We ran PBEsol0 on HInKSb in R3m and found that its calculated energy gap is 2.0 eV. We ran r²SCAN on a neutral Ge vacancy in Zr3GeN2 in P63/mmc (36-atom cell) and found that its average DOS within approximately ±0.4 eV of the Fermi level is 0.376 states/eV per atom. We ran r²SCAN on Cd substituting for Ca in Ca3TlN in Pm-3m (1 in 24) (remark: doubtful) and found that its average DOS within approximately ±0.4 eV of the Fermi level is 0.615 states/eV per atom. When the (110) surface of InBN2 in I-42d (9.5 Å film) is calculated with HSE06, the calculated energy gap is 1.9 eV.